Crystal  Symmetry  Method  Calculated VBM–CBM gap [eV]
CuAlSO  P2/m, no. 10  hybrid DFT (HSE06)  1.62
HfAu2Zn  P4/mmm, no. 123  hybrid DFT (HSE06)  0.00